Calculated properties

[RPBE//rev-vdW-DF2] CH2C(C)C(C)CH2O adsorbed on Ru(0001) (remark: the same calculation in rev-vdW-DF2 missed its lab check): formation energy (gas-phase references: CH₄, H₂O, H₂) = 8.51 eV